{"compound": "transition state of the gas-phase ligand exchange Ru(C2H5)Cp(CO)2 + GeH4 → RuHCp(CO)2 + GeH3CH2CH3", "system": "singlet-state reaction", "method": "ωB97X-D3(BJ)", "breaking Ru–C bond length [Å]": 2.35, "breaking-bond Ru-C MBO": 0.43, "breaking Ge–H bond length [Å]": 2.15, "breaking-bond Ge-H MBO": 0.12, "Ru-H distance (forming bond) [Å]": 1.56, "Ru–H Mayer bond order (forming bond)": 0.79}
{"compound": "the reactant complex of the gas-phase ligand exchange Ru(dmpd)2 + AlCl3 → Ru(dmpd)Cl + Al(dmpd)Cl2", "system": "singlet; dmpd: 2,4-dimethylpentadienyl", "method": "ωB97X-D3(BJ)", "length of the Ru–C bond that is cleaved in the reaction [Å]": 2.20, "Mayer bond order of the reaction's scissile Ru–C bond": 2.69, "length of the Al–Cl bond that is cleaved in the reaction [Å]": 2.15, "Mayer bond order of the reaction's scissile Al–Cl bond": 1.04, "d(Ru–Cl) for the bond formed by the reaction [Å]": 3.85, "Mayer bond order for the ruthenium–chlorine bond established in the course of the reaction": 0.03}
{"compound": "product complex of the gas-phase ligand exchange Ru(CH2CHCH2)2(cod) + Si2H6 → RuH(CH2CHCH2)(cod) + CH2CHCH2SiH2SiH3", "system": "singlet; cod: 1,5-cyclooctadiene", "method": "ωB97X-D3(BJ)", "length of the Ru–C bond that is cleaved in the reaction [Å]": 3.71, "Mayer bond order of the reaction's scissile Ru–C bond": 0.03, "length of the Si–H bond that is cleaved in the reaction [Å]": 1.97, "Mayer bond order of the reaction's scissile Si–H bond": 0.25, "d(Ru–H) for the bond formed by the reaction [Å]": 1.60, "Mayer bond order for the ruthenium–hydrogen bond established in the course of the reaction": 0.64}